At the DFT (PBE) level, hcp In shows a D(E) averaged from about 0.4 eV below to about 0.4 eV above EF of 0.487 states/eV per atom and an E − E(R-3m) of -0.97 meV/atom.

At the DFT (PBEsol) level, WO3 (Cmcm) (-3% uniaxial strain along [100]) (remark: doubtful) shows a directionally averaged hole effective mass (harmonic mean) of 1.621 m_e.